{"compound": "KAgGeF6", "space_group": "F-43m", "system": "neutral Ge vacancy, 36-atom cell, from the pure elements", "method": "MACE-MPA-0 (machine-learned potential)", "ΔEf [eV]": 9.63}
{"compound": "Ga3AsSb2", "space_group": "P3m1", "system": "neutral Sb vacancy (site 1 of 2), 24-atom cell, from the pure elements", "method": "DFT (PBE)", "ΔEf [eV]": 2.45}
{"compound": "orthorhombic HfTiNb2N4", "space_group": "Pmm2, orthorhombic", "system": "neutral V_Ti center, 32-atom host supercell, chemical potentials taken from the elemental phases", "method": "PET-OMat-S (machine-learned potential)", "ΔEf [eV]": 3.64}
{"compound": "Hf3SSe2Te3", "system": "neutral Se-on-Te antisite (site 3 of 3) in a sheet, 27-atom cell, from the pure elements", "method": "DFT (PBE)", "ΔEf [eV]": -0.75}
{"compound": "rhombohedral Sn2Si3", "space_group": "R3m, rhombohedral", "system": "neutral V_Si center (site 2 of 6), 30-atom host supercell, Si-rich regime", "method": "MACE-MPA-0 (machine-learned potential)", "ΔEf [eV]": 1.09}
{"compound": "monoclinic Hf2Ti5IrSi8", "space_group": "Pm, monoclinic", "system": "neutral V_Ti center (site 3 of 5), 32-atom host supercell, chemical potentials taken from the elemental phases", "method": "DFT (PBEsol)", "ΔEf [eV]": 2.91}
{"compound": "Co3NiSi8", "space_group": "I4/mmm", "system": "neutral Co interstitial, 24-atom cell, from the pure elements", "method": "DFT (r2SCAN)", "remark": "doubtful: it includes the strain energy of another functional's geometry", "ΔEf [eV]": 0.09}
{"compound": "cubic Sn3PbSe4", "space_group": "Pm-3m, cubic", "system": "neutral Pb_Se center (next to 6 Sn), 32-atom host supercell, chemical potentials taken from the elemental phases", "method": "PET-OMat-S (machine-learned potential)", "ΔEf [eV]": 1.98}
{"compound": "rhombohedral ScInO3", "space_group": "R-3, rhombohedral", "system": "neutral In_Sc center, 40-atom host supercell, chemical potentials taken from the elemental phases", "method": "SevenNet-l3i5 (machine-learned potential)", "ΔEf [eV]": 4.91}
{"compound": "trigonal W3MoS2Se6", "space_group": "P3m1, trigonal", "system": "neutral O_i center, 36-atom host supercell, chemical potentials taken from the elemental phases", "method": "PBE+D3(BJ)", "ΔEf [eV]": 0.10}
{"compound": "orthorhombic Zn5SSe3Te", "space_group": "Imm2, orthorhombic", "system": "neutral V_Se center (site 2 of 3), 30-atom host supercell, chemical potentials taken from the elemental phases", "method": "PBE+D3(BJ)", "remark": "doubtful: it includes the strain energy of another functional's geometry", "ΔEf [eV]": 3.65}
{"compound": "WZ InAs", "system": "neutral As_In center, (0001) biaxial strain ε = -3%, 36-atom cell, In-rich limit", "method": "PW91", "remark": "doubtful: it includes the strain energy of another functional's geometry", "ΔEf [eV]": 1.89}
{"compound": "rock-salt ZrN", "system": "neutral N_i center, 32-atom host supercell, Zr-rich regime", "method": "DFT (PBE)", "remark": "doubtful: it includes the strain energy of another functional's geometry", "ΔEf [eV]": 7.07}
{"compound": "orthorhombic GeSi11", "space_group": "Pmm2, orthorhombic", "system": "neutral V_Si center (site 6 of 7), 24-atom host supercell, Ge-rich regime", "method": "rSCAN", "remark": "doubtful: it includes the strain energy of another functional's geometry", "ΔEf [eV]": 3.87}
{"compound": "Cd5ZnSe3Te3", "space_group": "Cm", "system": "neutral Se vacancy (site 2 of 3), 36-atom cell, from the pure elements", "method": "DFT (LDA)", "ΔEf [eV]": 2.57}
{"compound": "tetragonal Th2Cu", "space_group": "I4/mcm, tetragonal", "system": "neutral Cu_i center, 24-atom host supercell, Th-rich regime", "method": "DFT (r2SCAN)", "ΔEf [eV]": 1.64}